Computed values

At the PBEsol level, a neutral lithium interstitial in rhombohedral ordered Sc₀.₅In₀.₅N (space group R3̄m) (28-atom supercell under +1.6% (0001) biaxial strain ({111} of the parent cubic lattice), pure-element chemical potentials) shows an energy of formation of 2.80 eV.